r2SCAN predicts that LaAgAuGe2 [I-4m2] has a mean Bader basin volume (La) of 22.6 Å³, a mean Bader basin volume (Ag) of 19.1 Å³, a mean Bader basin volume (Au) of 23.3 Å³ and a mean Bader basin volume (Ge) of 19.6 Å³.

r2SCAN gives PtAuF6 [P-1] a mean Bader basin volume (Pt) of 12.2 Å³, a mean Bader basin volume (Au) of 18.5 Å³ and a mean Bader basin volume (F) of 13.4 Å³.

r2SCAN gives CeCoSb2 [P4/nmm] a mean Bader basin volume (Ce) of 21.1 Å³, a mean Bader basin volume (Co) of 14.3 Å³ and a mean Bader basin volume (Sb) of 29.1 Å³.

r2SCAN+rVV10 predicts that Ba(H2Se)(SeH)2 [Pmc2_1] has a mean Bader basin volume (Ba) of 28.5 Å³, a mean Bader basin volume (H) of 6.8 Å³ and a mean Bader basin volume (Se) of 35.5 Å³.

r2SCAN+rVV10 gives BaCe2ZnP4 [Cmcm] a mean Bader basin volume (Ba) of 27.2 Å³, a mean Bader basin volume (Ce) of 19.7 Å³, a mean Bader basin volume (Zn) of 13.9 Å³ and a mean Bader basin volume (P) of 29.5 Å³.

r2SCAN+U predicts that Na2PbUF8 [Pmmm] has a mean Bader basin volume (Na) of 8.7 Å³, a mean Bader basin volume (Pb) of 20.7 Å³, a mean Bader basin volume (U) of 16.2 Å³ and a mean Bader basin volume (F) of 15.5 Å³.

r2SCAN predicts that CaHfRu6B4 [Pmmm] has a mean Bader basin volume (Ca) of 12.6 Å³, a mean Bader basin volume (Hf) of 13.3 Å³, a mean Bader basin volume (Ru) of 16.1 Å³ and a mean Bader basin volume (B) of 7.9 Å³.

r2SCAN predicts that YScRuRh [P4mm] has a mean Bader basin volume (Y) of 14.1 Å³, a mean Bader basin volume (Sc) of 10.3 Å³, a mean Bader basin volume (Ru) of 23.8 Å³ and a mean Bader basin volume (Rh) of 23.8 Å³.